Simulation summary

formula & symmetry & case & expt. & theory & remark & computed band gap [eV] \\
\hline
tetragonal AlRu4Ta3 (110) surface & P4/mmm & d_slab = 6.5 Å & - & HSE06 & - & 0.00 \\
tetragonal HgNa2Se4Sn (100) surface & I-4 & d_slab = 6.7 Å & - & r2SCAN & - & 2.48 \\
Hf3Si2 & - & thin film exposing the (101) face, ≈8 Å thick, Hf → Ta substitution at the outermost Hf sites & - & r2SCAN & - & 0.00 \\
tetragonal Cd4SSe2Te & I-42m & - & - & HSE06 & - & 1.51 \\
CuO4Ru & - & thin film exposing the (010) face, ~9 Å slab cut parallel to the {100} planes of the tetragonal parent structure & - & PBEsol+DMFT & - & 0.00 \\
BaSbO2Cl & Cmcm & - & - & LDA & - & 2.77 \\
Ti2AlC & R3m & (11-20) surface, 6.1 Å film & bulk Ti2AlC (MAX phase): band gap 0 eV (metallic, no gap) & HSE06 & - & 0.00 \\
monoclinic Cu3S2Tl (100) surface & C2/m & d_slab = 13.3 Å & - & HSE06 & - & 1.00 \\
hexagonal AuBaSn (11-20) surface & P-6m2 & d_slab = 7.3 Å & - & HSE06 & - & 0.00 \\
tetragonal IrNi (100) surface & I41/amd & d_slab = 3.6 Å & - & r2SCAN & - & 0.00 \\
tetragonal Ga3InPd18Ta2 & I4/mmm & - & - & r2SCAN & - & 0.00 \\
BaIr4In6 & - & (001) film, about 10 Å thick (on the ordered crystal's own axes), with Al for the outermost In & - & HSE06 & - & 0.00 \\
IrCoGa2 & P4/mmm & (110) surface, 8.3 Å film & - & HISS & - & 0.00 \\
tetragonal GaRu3Ti2 & P4/mmm & - & - & r2SCAN & - & 0.00 \\
triclinic As2Cd2CoO8 & P-1 & - & - & HSEsol & - & 2.48 \\
ZnWO4 & P21/c & (001) surface, 5.1 Å film & - & r2SCAN & - & 3.11 \\
RbK5P2 & P3m1 & (11-20) surface, 8.5 Å film & - & r2SCAN & doubtful: the gap is so narrow that the bands may be crossed or inverted & 0.10 \\
tetragonal Br4Cl8CsRb3Te2 & P-4m2 & - & - & HSE06 & - & 2.99 \\
trigonal NiPt2Si3Ti3 (11-20) surface & P3m1 & d_slab = 4.1 Å & - & HSE06 & - & 0.37 \\
hexagonal BiPt2Sn (11-20) surface & P-6m2 & d_slab = 6.4 Å & - & HSE12s & - & 0.00 \\
monoclinic O3Sr2Y & C2/m & - & - & HISS & - & 0.00 \\
hexagonal CoTa (10-10) surface & P63/mmc & d_slab = 4.3 Å & - & PBEsol+SOC & - & 0.00 \\
In2NTi6 & - & thin film exposing the (111) face, ≈10-Å-thick layer with the outermost In substituted by Sc, indices in the ordered crystal's lattice basis & - & r2SCAN & - & 0.00 \\
monoclinic CeRuSn (010) surface & C2/m & d_slab = 7.1 Å & - & HSE06 & - & 0.00 \\